We ran DFT (PBEsol) on H solute at an asymmetric Σ75 (3 -4 0)/(2 -11 10) boundary (θ = 52.2°) in BCC Mo (lowest-lying configuration found, 1.34 solute atoms nm⁻²) (remark: not checked against measurements) and found that its mean segregation energy per solute atom from the most favorable site in bulk Mo, negative if bound is -0.96 eV.